Calculated properties

Compound, Space group, Theory, Remark, AlP–InP mixing energy (P63/mmc endmembers as reference) [meV atom⁻¹]
AlIn5P6, No. 162, PET-OMat-S (machine-learned potential), doubtful: the cell and its end members may not have kept one structure, 29.27